DFT results

[mBJ] AlGa5As6 (Cm), biaxial ε∥ = -1%, (001) plane: calculated Eg = 1.55 eV
[PBEsol] ZnBeSeTe (P3m1) (remark: without LO-TO splitting): highest phonon wavenumber at q = 0 (without LO–TO splitting) = 460 cm^-1